Computed values

compound  symmetry  method  ε2 at 0.5 eV excluding the intraband (Drude) term  ε2 at 0.75 eV excluding the intraband (Drude) term  ε2 at 1 eV excluding the intraband (Drude) term  ε2 at 1.25 eV excluding the intraband (Drude) term  ε2 at 1.5 eV excluding the intraband (Drude) term  ε2 at 2 eV excluding the intraband (Drude) term
Ru4Al3B2  P4/mmm  r2SCAN meta-GGA  29  24  17  15  18  15